Computed values

1. the transition state for diffusion of N into the Mo(110) surface, the most weakly bound atom of an adsorbed layer of 10.7 N atoms/nm² (6 per cell), with the others left on the surface, between its most stable site on the surface and that up to 2.15 Å deep: rev-vdW-DF2 (remark: the saddle leads to a state with another adatom moved) height of N relative to the top atomic plane of the clean surface -0.82 Å, shortest d(N–Mo) 2.00 Å, shortest distance from this nitrogen atom to another nitrogen atom of the layer 2.63 Å, q$_{Bader}$(N) -1.32 e
2. CNH$_{2}$(ads) → CNH(ads) + H(ads) on Si-terminated tetragonal WSi$_{2}$(112): rev-vdW-DF2 (remark: not checked against measurements; the surface itself rearranges) reaction energy with each species adsorbed separately -0.25 eV
3. reaction Ru(PhEt)(chd)* → Ru(cyclo[CH2CHCHCHCHCH])(PhEt)* + H* on Ru(0001), PhEt: ethylbenzene, chd: 1,3-cyclohexadiene: rev-vdW-DF2 TS C···H distance (bond cleavage) 1.53 Å, ν$_{imag}$ of the transition state (magnitude, slab frozen) 819 cm^-1, Q$_{ads}$^TS (Bader, net) 0.19 e, ZPE difference between transition state and initial state -0.10 eV
4. gas-phase dissociative electron attachment e⁻ + Ir(C5Me5)(C2H4)2 → Ir(C5Me5)(C2H4)⁻ + C2H4: B2GP-PLYP-D3(BJ)//ωB97X-D3(BJ) (remark: not checked against measurements) thermochemical threshold at 0 K 1.63 eV
5. hydroxylated m-HfO$_{2}$(001) (7.6 bridging OH nm⁻²) after exchange of 5.7 OH nm⁻² for Br, 1.05 nm² cell: r2SCAN+rVV10 vacuum level shift relative to the unmodified surface, referenced to the electrostatic potential deep in the slab 1.48 eV
6. reaction IrF* → Ir* + F* on Ir(211) precovered with 7.3 CO per nm², 1.09 nm² cell: r2SCAN+rVV10//rev-vdW-DF2 (remark: the same calculation in rev-vdW-DF2 missed its lab check on clean surfaces' barriers; the layer rearranges into a higher form than its reference, and a lower one may exist; the layer has a lower arrangement that the search missed) E$_{a}$ from the adsorbed reactant 0.80 eV
7. In-Ga-Zn oxide (amorphous, 2:2:1 metal atomic ratio), In atom (with a share of the trapped electrons; neighbours O at 2.11, 2.21, 2.27 and 2.27 Å; nearest metal Ga at 2.58 Å; 4.55 Å from the defect) at interstitial H (charge -1; as a hydroxyl; nearest metals Zn at 2.4 Å, Ga at 2.5 Å, In at 2.5 Å, In at 3.0 Å and Ga at 3.2 Å): LAK ΔSCF on r2SCAN geometries (remark: not checked against measurements; a learned potential made the glass; it may ionize in a larger cell; metals trap two of the electrons, and in HSE06 such forms are almost never as stable as charge +1; without the cell's charged background, about 0.2 eV higher per unit of positive charge) XPS chemical shift ΔE$_{b}$ of the In 3d level relative to its mean in the defect-free film -0.61 eV
8. 2H-tungsten(IV) selenide, nearest-neighbor V$_{Se}$–P$_{Se}$ pair, 2H polytype, at the measured lattice, charge 0, C3v symmetry, local vibrational mode: the highest of 2: DFT (PBEsol) harmonic vibrational wavenumber 377 cm^-1
9. zinc monoselenide, Sn$_{Zn}$ center, in the growth that favours it most, with chemical potentials relative to the elements of -0.54 eV for Sn and -1.33 eV for Zn: r2SCAN with HSE06 band edges (remark: not checked against measurements) defect formation energy at the valence band maximum (q = +2) -0.98 eV, defect formation energy at the valence band maximum (q = +1) 0.11 eV, defect formation energy at the valence band maximum (q = 0) 1.61 eV, defect formation energy at the valence band maximum (q = -1) 4.77 eV, defect formation energy at mid-gap 1.32 eV
10. amorphous indium-zinc oxide (1:1 In:Zn), O atom (bonded to 1 In and 3 Zn at 1.95 to 2.15 Å), defect-free, quenched sample 3: r2SCAN meta-GGA (remark: such values missed their lab check; a learned potential made the glass) nuclear quadrupole coupling constant C_Q of ¹⁷O 2.83 MHz, electric field gradient asymmetry parameter 0.41
11. short-circuited Ru(0001)/wurtzite Al$_{0.86}$Sc$_{0.14}$N(0001)/Ru(0001) capacitor, 8 cation planes thick, ordered alloy with zigzag chains of the rarer cation, hcp Ru strained to fit the film, abrupt single-domain model, at the interface that the polarization points toward: r2SCAN+rVV10 (remark: not checked against measurements) interface distance d from the film's terminal cations to the electrode's first atomic layer 2.43 Å, Δz$_{buckling}$ (first electrode layer) 0.28 Å, area-normalized Bader charge of the adjacent half-electrode -4.99 e/nm², Bader atomic charge averaged over the film's outermost N atoms -2.30 e, z(outermost N) − z(outermost cations) in the film (z pointing outward) -0.31 Å
12. Ti(CH3NCH2)(N(CH3)2) adsorbed on Si-terminated C54-TiSi2(111): RPBE//rev-vdW-DF2 (remark: the same calculation in rev-vdW-DF2 missed its lab check) formation energy ΔE$_{f}$ with respect to solid titanium and gaseous CH$_{4}$, NH$_{3}$ and H$_{2}$ 3.91 eV